- wurtzite ZnO with 41.7% Be on the cation sublattice, zero stress, single Zn28Be20O48 SQS, lowest-energy unconstrained switching path found, 48 f.u. reversed: r2SCAN (remark: not checked against measurements) ferroelectric switching energy barrier 44.7 meV per formula unit
- polar o-Hf0.5Zr0.5O2 with 6.25% of the cations replaced by La and 1.56% of the O sites left vacant as compensation, σ = 0, Hf15Zr15La2O63 SQS (one configuration), homogeneous P reversal through P4_2/nmc: r2SCAN+rVV10 (remark: not checked against measurements; the tetragonal structure is distorted) ferroelectric switching energy barrier 58.8 meV per formula unit, relative energy of the reversed state (initial state = 0, dopants not redistributed) 44.4 meV per formula unit, ½ΔP on switching, c-axis component 47.2 μC cm⁻²
- Be-substituted wurtzite GaN, 12.5% on cation sites, with 4.17% of N sites vacant to compensate, zero stress, single Ga42Be6N46 SQS, lowest-energy unconstrained switching path found, 48 f.u. reversed: r2SCAN+rVV10 (remark: not checked against measurements) ferroelectric switching energy barrier 98.6 meV per formula unit
- Ta-substituted orthorhombic Pca2_1 HfO2 (Ta on 12.5% of cation sites) compensated by vacancies on 3.12% of cation sites, no applied stress, one quasirandom Hf27Ta4O64 supercell, single-domain homogeneous reversal, Pbcm-mediated, O crossing from one side of the cation planes to the other: r2SCAN (remark: not checked against measurements) ferroelectric switching energy barrier 174.1 meV per formula unit, relative energy of the reversed state (initial state = 0, dopants not redistributed) -3.3 meV per formula unit, ½ΔP on switching, c-axis component 69.6 μC cm⁻²
- polar orthorhombic (Pca21) ZrO2 with Si on 6.25% of the cation sites, (001) film at -3% biaxial strain, one quasi-random Zr30Si2O64 cell, uniform polarization reversal with oxygen crossing the cation planes, through Pbcm: LDA (remark: not checked against measurements) ferroelectric switching energy barrier 111.8 meV per formula unit, relative energy of the reversed state (initial state = 0, dopants not redistributed) 0.4 meV per formula unit, ½ΔP on switching, c-axis component 72.5 μC cm⁻²
- polar orthorhombic (Pca21) Hf0.5Zr0.5O2 with Mg on 3.12% of the cation sites and compensating vacancies on 1.56% of the O sites, (001) film at 0% biaxial strain, one quasi-random Zr16Hf15MgO63 cell, uniform polarization reversal with oxygen crossing the cation planes, through Pbcm: r2SCAN (remark: not checked against measurements) ferroelectric switching energy barrier 157.2 meV per formula unit, relative energy of the reversed state (initial state = 0, dopants not redistributed) 0.6 meV per formula unit, ½ΔP on switching, c-axis component 67.5 μC cm⁻²
- polar o-ZrO2 with 3.12% of the cations replaced by Ba and 1.56% of the O sites left vacant as compensation, -3% biaxially strained (111) film, disorder represented by a single Zr31BaO63 SQS, concerted polarization flip via Pbcm as the oxygens pass between cations from one side of their plane to the other: r2SCAN (remark: not checked against measurements) ferroelectric switching energy barrier 106.7 meV per formula unit, relative energy of the reversed state (initial state = 0, dopants not redistributed) -8.6 meV per formula unit, ½ΔP on switching, c-axis component 61.7 μC cm⁻²
- wurtzite GaN with Y on 16.7% of the cation sites, (0001) film at 0% biaxial strain, one quasi-random Ga40Y8N48 cell, lowest unconstrained path found for polarization reversal in 48 formula units: r2SCAN+rVV10 (remark: not checked against measurements) ferroelectric switching energy barrier 95.3 meV per formula unit
- Pca2₁ Hf0.5Zr0.5O2, (111) layer under equibiaxial strain of -1%, one Hf16Zr16O64 special quasi-random cell, domain-wall-free polarization reversal through the tetragonal phase: HSE06 on r2SCAN+rVV10 geometries (remark: not checked against measurements) ferroelectric switching energy barrier 57.4 meV per formula unit
- oxygen-doped wurtzite AlN (12.5% of the anion sites) with 4.17% compensating cation vacancies, stress-free Al46N42O6 supercell, coherent polarization reversal via the layered hexagonal structure: LDA (remark: not checked against measurements) ferroelectric switching energy barrier 160.6 meV per formula unit, relative energy of the reversed state (initial state = 0, dopants not redistributed) 0.0 meV per formula unit
- polar orthorhombic (Pca21) ZrO2 with Y on 6.25% of the cation sites, Ge on 3.12% of the cation sites and compensating vacancies on 1.56% of the O sites, stress-free, one quasi-random Zr29Y2GeO63 cell, uniform polarization reversal through the tetragonal structure: r2SCAN (remark: not checked against measurements) ferroelectric switching energy barrier 31.8 meV per formula unit, relative energy of the reversed state (initial state = 0, dopants not redistributed) 26.4 meV per formula unit, ½ΔP on switching, c-axis component 42.2 μC cm⁻²
- wurtzite GaN with 8.33% La on the cation sublattice, (0001) film under -2% biaxial strain, one quasirandom Ga44La4N48 supercell, lowest of the unconstrained polarization-reversal paths found, 48 f.u. reversed: r2SCAN (remark: not checked against measurements) ferroelectric switching energy barrier 87.2 meV per formula unit
- wurtzite GaN with 4.17% B on the cation sublattice, (0001) film under +3% biaxial strain, one quasirandom Ga46B2N48 supercell, lowest of the unconstrained polarization-reversal paths found, 48 f.u. reversed: r2SCAN+rVV10 (remark: not checked against measurements) ferroelectric switching energy barrier 100.5 meV per formula unit
- Zn and V co-doped wurtzite AlN (16.7% and 8.33% of cation sites, respectively), fully relaxed, one Al36Zn8V4N48 SQS, uniform switching through the layered hexagonal (P6_3/mmc) structure: r2SCAN+rVV10 (remark: not checked against measurements; a structure wasn't relaxed in its final electronic state; a structure has almost no gap, so the k-mesh may be too coarse) ferroelectric switching energy barrier 222.4 meV per formula unit, relative energy of the reversed state (initial state = 0, dopants not redistributed) 4.3 meV per formula unit
- polar Pca2₁ ZrO2 with cation-site fractions of 6.25% Lu and 6.25% Nb, σ = 0, Zr28Lu2Nb2O64 SQS (one configuration), homogeneous P reversal through P4_2/nmc: LDA (remark: not checked against measurements) ferroelectric switching energy barrier 34.8 meV per formula unit, relative energy of the reversed state (initial state = 0, dopants not redistributed) -2.2 meV per formula unit, ½ΔP on switching, c-axis component 56.6 μC cm⁻²
- HfO2 in the polar orthorhombic Pca2_1 structure doped with Si at 6.25% of cation sites and containing uncompensated O vacancies at 1.56% of O sites, σ = 0, Hf30Si2O63 SQS (one configuration), homogeneous P reversal through P4_2/nmc: PBEsol (remark: not checked against measurements; the tetragonal structure is distorted) ferroelectric switching energy barrier 55.0 meV per formula unit, relative energy of the reversed state (initial state = 0, dopants not redistributed) 26.9 meV per formula unit, ½ΔP on switching, c-axis component 45.8 μC cm⁻²